Calculated properties

[r2SCAN+rVV10] Cu(111) with a top layer of composition Cu0.75Si0.25 (remark: the added element's arrangement is assumed): d-band centre of top-layer Cu relative to the Fermi level = -2.83 eV